Calculated properties

At the r2SCAN+U level, MnO6TeY in C2/c, monoclinic (at 300 K) shows a phonon frequency below which 50% of the heat is carried of 74 cm^-1 and a phonon frequency below which 90% of the heat is carried of 178 cm^-1.
According to r²SCAN, Li3NbO4 in Pmn21 (at 300 K) has a phonon frequency below which 50% of the heat is carried of 72 cm^-1 and a phonon frequency below which 90% of the heat is carried of 258 cm^-1.